Simulation summary

a-Al<sub>3</sub>O<sub>3</sub>N, reaction Al-O + NH3 → Al-NH2 + H-O of one molecule with one Al-O bond, at one 1.77 Å bond picked as typical, with the attacked Al bonded to 3 O and 1 N, and the leaving O to 3 Al at angles of 112° and 114° to the bond, in the product / r2SCAN+rVV10 (remark: a learned potential made the glass; other bonds change too; the attacked bond doesn't fully break) / d(Al–O) between the attacked and leaving atoms: 1.95 Å / Al(attacked)–N(molecule) distance: 1.95 Å / d(N_molecule–H_transferred): 3.62 Å / separation between the departing oxygen and the hydrogen being transferred: 0.98 Å